Calculated properties

With r²SCAN and r²SCAN+rVV10, we obtain for Au₂GeS₂Se₂Sr in C2, No. 5 (remark: signs depend on the cell's orientation) a r61^el of 2.03 pm/V, a r43^el of -1.26 pm/V, a r12^el of 1.71 pm/V, a r41^el of 0.21 pm/V, a r63^el of 0.02 pm/V and a r32^el of -0.98 pm/V.